Simulation summary

triclinic C$_{18}$H$_{32}$N$_4$O$_4$ (P$\bar{1}$) / HSE06 hybrid DFT / computed least direct gap 6.07 eV / computed band gap with spin-orbit coupling 5.98 eV
BaCaPa2O7 (I-4m2) / HSE06 hybrid DFT / computed least direct gap 5.05 eV / computed band gap with spin-orbit coupling 4.62 eV / computed least direct gap with spin-orbit coupling 4.65 eV